Calculated properties

1. Sc2C [R-3m, No. 166]: MS-B86bl calculated band gap 0.00 eV
2. Mg2Zn2S3Te [P3m1, No. 156], pressurized to 4 GPa: GGA-PBEsol volume 21.6 Å³/atom
3. Cs2LiSbBr6 [Fm-3m, No. 225]: HSE volume 34.7 Å³/atom
4. BeCu2Cl4 [I-42m, No. 121], pressurized to 4 GPa: HSE volume 18.8 Å³/atom